Simulation summary

At the HSE06 level, K2GeO2 (P212121) shows a calculated band gap of 3.38 eV.
At the isotropic Eliashberg theory in PBEsol level, Th$_{2}$Ni$_{2}$SnBi (P$\bar{4}$m2) shows a superconducting temperature by isotropic Eliashberg theory of 0.3 K.